Calculated properties

| crystal | space group | case | method | remark | result |
|---|---|---|---|---|---|
| Mg at the Σ7 (321)[-111] symmetric tilt grain boundary in bcc Mo | - | one segregated atom for every 0.93 nm² of boundary | r2SCAN | not checked against measurements | free-surface segregation energy, ΔE_seg^FS, relative to substitutional solute in bulk Mo, with the solute where cleavage leaves it (negative = segregation favored) -1.16 eV |
| gallium nitride GaN | - | point defect Sn_Ga, q = +1 | r2SCAN | - | off-center displacement of Sn 0.01 angstrom |
| NiAl | Pm-3m | Fe on Al's site at the antiphase boundary on (110), with a shift of 1/2[1-11], after sliding sideways from the ideal structure | RPBE on r²SCAN geometries | not checked against measurements | E_seg at the site nearest the fault plane, negative for binding -0.101 eV |
| unsupported 5-cation-layer (111) slab cleaved from ferroelectric o-ZrO2 (Pca21) | - | polar axis ∥ c, 1×2 cell (92 Å²), OH⁻ adsorption on the (+) face and H⁺ adsorption on the (−) face, 1 each per cell | one-shot HSE06 on r²SCAN+rVV10 orbitals and geometries | not checked against measurements; sensitive to the arrangement of H | Δ(E_vac − E_VBM) relative to the bare film (bulk VBM, mean of the two faces) -0.52 eV |